First-principles data

Crystal	Space group	System	Functional	Remark	Result
B32 GaLi	-	migration of the Ga vacancy, path: the easiest	r2SCAN on a learned potential's paths	-	barrier height for migration 1.06 eV
BiCuW2O8	P-1	F on O's site, site 2i at 0.5 0.73 0.92	r2SCAN with HSE06 band edges	further charges may be stable	emission FWHM at room temperature for hole capture in charge state 0 0.53 eV